Simulation summary

| compound | case | functional | remark | maximum penetration depth of Xe below the topmost surface atom (negative if above it) [Å] | nearest approach of the impinging particle to any platinum atom [Å] | maximum Pt recoil energy in the slab [eV] |
|---|---|---|---|---|---|---|
| bare Pt(111) | one impact of a neutral 6.8 eV Xe atom, incident at 30° from the normal, on a line that passes 2.00 Å from Pt at the top and 1.15 Å from Pt at the top, slab at 0 K | r2SCAN molecular dynamics | one trajectory, not a mean | -1.62 | 2.22 | 1.32 |